DFT results

MgSc5S6 (P-3m1) was studied in DFT (r2SCAN), where its theoretical band gap equals 0.00 eV.